formula & symmetry & system & functional & remark & result \\
\hline
Ga5As2Sb3 & Cm & neutral As vacancy (site 1 of 2), 30-atom cell & r²SCAN & doubtful: a label or description may not fit the structure that was computed & mean outward displacement of first-shell atoms from the defect site -0.639 Å; largest host-atom relaxation distance 2.499 Å \\
ordered GaSe₀.₇₅S₀.₂₅ & Cm & - & r2SCAN+D3(BJ) & - & length of lattice vector a 16.05 Å; lattice constant b 3.712 Å; unit-cell parameter c 6.422 Å; ρ_calc 4.795 g/cm^3; mean nearest-neighbor separation 2.405 Å; conventional unit-cell parameter β 97.54 degrees \\
Ti₅GaSb₂ & I4/mcm & - & HSE & doubtful: it includes the strain energy of another functional's geometry & formation enthalpy -0.6 eV/atom \\
ordered AlP₀.₂As₀.₄Sb₀.₄ & R3m & neutral Sb antisite on the P site, supercell size: 70 atoms & HSE & - & calculated maximum gap around the Fermi energy 1.268 eV; calculated energy gap between occupied and unoccupied states 1.268 eV \\
ordered In₀.₈Al₀.₂N & Cm & neutral N vacancy (site 5 of 5), pure-element reservoirs, 30-atom supercell & HSE & doubtful: it includes the strain energy of another functional's geometry & formation energy E_f 2.4 eV \\
(010) Sc₃BiS₆ surface & P2₁/m & 7.5 Å thick layer & r2SCAN+rVV10 & - & surface formation energy 0.8 J/m² \\
GaAl₂P₂Sb & I4̄m2 & - & HSE & - & electron effective mass m* 0.36 mₑ \\
Ag4SnSb & P4/mmm & (110) surface, 7.8 Å film & r2SCAN+D3(BJ) & - & work function Φ 4.5 eV \\
(101̄0) GaBiTe₂ surface & R3̄m & 3.8 Å thick layer & r²SCAN & - & mean nearest-neighbor separation 2.818 Å; film thickness (nucleus to nucleus) 3.855 Å; smallest interatomic separation 2.593 Å \\
TaRh2Zn & I4/mmm & Hg substituting for Zn, 1 in 8 & r²SCAN & - & density of states within about 0.4 eV of the Fermi energy 0.314 states/eV per atom \\
(100) Ba₂HgSb₂ surface & Cmc2₁ & 9.7 Å thick layer & HSEsol & doubtful: it includes the strain energy of another functional's geometry & surface formation energy 0.6 J/m² \\
In2Al6AsSb7 & P3m1 & S substituting for Sb (site 6 of 7), 1 in 28 & GGA-PBEsol & doubtful: the moment doesn't fit the electron count, so bands are partly filled on this k-mesh & net magnetic moment of the simulation cell (spin only) 0.556 μB; maximum local spin moment 0.035 μB \\
BaSr8Ca4 & I4/m & - & r²SCAN & - & density of states within about 0.4 eV of the Fermi energy 1.226 states/eV per atom \\
(101̄0) Ta₆Mo surface & R3̄ & 10.5 Å thick layer & r2SCAN+rVV10 & - & density of states within about 0.2 eV of the Fermi energy 1.087 states/eV per atom \\
Co4ZnSi3 & R3 & neutral Zn-on-Co antisite (next to 6 Co, 5 Si and 2 Zn), 32-atom cell & r²SCAN & - & density of states within about 0.4 eV of the Fermi energy 0.279 states/eV per atom; DOS spin polarization near E_F -22.22 %; net magnetic moment of the simulation cell (spin only) 7.001 μB; maximum local spin moment 0.818 μB \\
(100) WCo₂Ni surface & I4/mmm & 5.4 Å thick layer & r²SCAN & - & density of states within about 0.2 eV of the Fermi energy 1.509 states/eV per atom \\
Al₂Ga₃Sb₃Se₃ & Pmm2 & - & HSE & - & calculated bandgap energy 0.9 eV \\
TaAu₄ & C2/m & neutral Au antisite on the Ta site, supercell size: 30 atoms & r2SCAN+SOC & - & density of states within about 0.4 eV of the Fermi energy 0.469 states/eV per atom \\
MnCu3Al4 & P4/mmm & neutral Al vacancy (14-fold site), 32-atom cell & r²SCAN & - & mean outward displacement of first-shell atoms from the defect site -0.069 Å; largest host-atom relaxation distance 0.207 Å \\
Sr₃IrO₆ & P2₁/c & neutral O vacancy (site 1 of 3), pure-element reservoirs, 40-atom supercell & MACE-MPA-0 (machine-learned potential) & not the ground state & formation energy E_f 2.8 eV \\
(110) Mn₂Fe₃Pd₃Ni₂ surface & P4mm & 7.6 Å thick layer & SevenNet-0 (machine-learned potential) & not the ground state & surface formation energy 1.2 J/m² \\
PtPdAgAl & P4mm & - & HSE & - & density of states within about 0.4 eV of the Fermi energy 0.221 states/eV per atom \\
elemental silicon-III & - & substitutional Pd impurity, 1 of 64 replaced & r²SCAN & - & energy of substitution 0.1 eV \\
Ag3ZnIn3 & P63/mmc & (0001) surface, 11.1 Å film & r2SCAN+D3(BJ)-ATM & - & surface formation energy 0.9 J/m² \\